When one He atom on free-standing monolayer h-BN with a ten-atom hole (two fused rings) whose 8 rim atoms each carry one H (the relaxed defect's two sides differ, and one is called the upper) is calculated with r2SCAN+rVV10, the zero-point energy correction at the permeation transition state relative to the free gas is 0.020 eV.
We ran r2SCAN+rVV10 on a single N2 molecule on a free-standing h-BN monolayer with a pore formed by removing one six-membered ring and passivating each of the 6 edge atoms with one H and found that its zero-point energy correction at the permeation transition state relative to the free gas is 0.043 eV.
When one H2 molecule on free-standing graphene with a divacancy whose 4 rim atoms are replaced by O is calculated with r2SCAN+rVV10, the zero-point energy correction at the permeation transition state relative to the free gas is 0.226 eV.
We ran r2SCAN+rVV10 on a single Ne atom interacting with a perfect free-standing monolayer of 1H-WS2 and found that its zero-point energy correction at the permeation transition state relative to the free gas is 0.061 eV.
We ran r2SCAN+rVV10 on one Xe atom on free-standing monolayer h-BN with a four-atom hole (one N and its three neighbours) whose 6 rim atoms are replaced by O and found that its zero-point energy correction at the permeation transition state relative to the free gas is 0.019 eV.
We ran r2SCAN+rVV10 on one Kr atom on free-standing graphene with a six-atom hole (one ring) and found that its zero-point energy correction at the permeation transition state relative to the free gas is 0.013 eV.
We ran r2SCAN+rVV10 on one Ne atom on free-standing monolayer 1T-HfS2 with one S vacancy in the upper face and found that its zero-point energy correction at the permeation transition state relative to the free gas is 0.048 eV.